Calculated properties

| Compound | Space group | Theory | Phonon-limited resistivity at 300 K along the most conductive direction (r2SCAN, with any spin-orbit correction) [micro-ohm cm] |
|---|---|---|---|
| TiMoS3 | P21/m, monoclinic | DFT (r2SCAN) | 86.04 |
| YGa3 | P63/mmc | DFT (r2SCAN) | 11.02 |